compound, system, method, minimum Ni–Ni bond length [angstrom], max. Ni-Ni bond distance [angstrom]
bare Ni(111), surface Ni atom (bonded to 12 Ni; 2.0 Å below the surface's top heavy atom; one of 16 alike), r2SCAN+rVV10, 2.44, 2.45